* Ti + As system (two neutral atoms in free space), spin-polarized (unrestricted), lowest state found: scalar-relativistic LDA (remark: unlike r2SCAN's) net number of unpaired electrons at 1.6 Å 1
* reaction Al(CH2CHCH2)(N(CH3)2)* → Al(N(CH3)2)* + CH2CHCH2* on Al/Co-terminated CoAl(110): harmonic transition-state theory on r²SCAN+rVV10//rev-vdW-DF2 (remark: the same calculation in rev-vdW-DF2 missed its lab check on barriers; the slab's lower magnetic state isn't used) log10(k_1/s⁻¹), forward step, T = 200 °C 12.6, log10(k_1/s⁻¹), forward step, T = 300 °C 12.9, log10(k_1/s⁻¹), forward step, T = 400 °C 13.1, log10 k_b (s⁻¹ per site, unit coverages) at 300 °C 8.4
* amorphous InGaZnO4, In atom (bonded to 6 O; 3.27 Å from the defect) at an O vacancy holding two H (charge 0; as two H on metals; the missing O was bonded to 3 In and 1 Zn; nearest metals In at 1.8 Å, Zn at 2.0 Å, In at 2.2 Å, In at 2.6 Å and Ga at 3.5 Å): LAK on r²SCAN geometries (remark: such values missed their lab check, which had only other elements; a learned potential made the glass; includes a lasting rearrangement of the glass) ¹¹⁵In nuclear quadrupole coupling constant (C_Q) -129 MHz
* wurtzite AlN, carbon incorporated on the nitrogen sublattice, q = -1: r2SCAN meta-GGA smallest eigenvalue of the on-site force-constant matrix of C 24.2 eV/Å², intermediate principal on-site spring constant k_mid of carbon 27.2 eV/Å², largest eigenvalue of the on-site force-constant matrix of C 27.3 eV/Å²
* amorphous TiO2 surface with an OH density of 4.1 nm⁻², tetrakis(dimethylamido)hafnium adsorbed on a full inhibitor layer of 3-hexyne (bound by hexyne + H* → C6H11*; 2.7 per nm²), cell footprint 1.46 nm²: r²SCAN+rVV10 (remark: not checked against measurements; one patch of a glass that a learned potential made) E_ads of the molecule (negative = bound) -0.68 eV
* polar o-phase HfO2 (Pca2_1) doped with Ca on 3.12% of cation sites, with 1.56% of the O sites vacant for charge compensation and a further 1.56% vacant uncompensated, cell relaxed to zero stress, single Hf31CaO62 SQS, all units switched together via the tetragonal structure: r²SCAN+rVV10 mean anion displacement relative to the cations 0.545 angstrom, effective charge of an anion over its travel -1.94 e
* CH3CO on Al-terminated RuAl(100): rev-vdW-DF2 minimum bond length from adsorbed-species carbon to surface aluminum 2.07 angstrom, minimum bond length from adsorbed-species oxygen to surface aluminum 1.94 angstrom, adsorbate C–H bond length 1.10 angstrom, intra-adsorbate C–C bond length 1.50 angstrom, adsorbate C–O bond length 1.29 angstrom
* gas-phase dissociative ionization e⁻ + MeCN → CMe⁺ + N + 2 e⁻, parent molecule: acetonitrile: B2GP-PLYP-D3(BJ)//ωB97X-D3(BJ) (remark: this method's mean absolute error is over its lab check's limit) thermodynamic energy threshold E_thr at 0 K 17.74 eV
* Ru [P6_3/mmc], pair of oxygen interstitials, 96-atom host supercell: RPBE on rescaled r²SCAN geometries (remark: not checked against measurements; the interaction reaches far, so further shells and periodic images may matter; only an order of magnitude, with no vibrational entropy) log10 of the equilibrium association constant K = [XY]/([X][Y]) in dilute solution at 100 °C (pair and free-solute concentrations per host atom) 5.6, log10 of the equilibrium association constant K = [XY]/([X][Y]) in dilute solution at 400 °C (pair and free-solute concentrations per host atom) 3.1
* TiN (100), bare, bis(ethylcyclopentadienyl)ruthenium adsorbed on a full inhibitor layer of acetylacetone (enol) (bound by Hacac → C5H7O2* + ½ H2; 3.4 per nm²), less one molecule per cell,, lateral cell area 1.78 nm², under 10 Pa of gas: transition-state theory on rev-vdW-DF2//r²SCAN+rVV10 (remark: not checked against measurements; its electronic state is in doubt; with estimated vibrations) lg θ_eq for molecular adsorption at 250 °C, with no reactions considered -10.0
* hafnium zirconium oxide HfZrO4 [Pc], complex formed by an oxygen self-interstitial and an oxygen self-interstitial, polar orthorhombic phase, Hf and Zr in alternate (001) planes, charge +2, on the O site with 2 Hf at 2.04 to 2.13 Å and 1 Zr at 2.17 Å and the O site with 2 Zr at 2.04 to 2.16 Å and 1 Hf at 2.13 Å, atom: O with 1 O at 1.47 Å, 1 Hf at 2.04 Å and 1 Zr at 2.19 Å, part of the defect: HSE06 ΔSCF on r²SCAN geometries (remark: such values missed their lab check) ΔE_B(O 1s) relative to the perfect-crystal O site average 2.84 eV
* hexagonal GeO2, titanium in an interstitial position: HSE06 hybrid DFT (remark: a lower state may be missing; less sure for a partly filled d or f shell; the host's gap may be too narrow; this method missed its lab check) charge-state transition level (4+/3+) referenced to the VBM 1.37 eV, charge-state transition level (4+/3+) under the CBM 4.48 eV, charge-state transition level (3+/2+) referenced to the VBM 2.05 eV, charge-state transition level (3+/2+) under the CBM 3.81 eV, charge-state transition level (2+/+) referenced to the VBM 3.49 eV, charge-state transition level (2+/+) under the CBM 2.36 eV